Computed values

Formula, Symmetry, Functional, Magnetic moment per atom [μB per atom]
GdMg₃, "Fm-3m, no. 225", r2SCAN, 0.00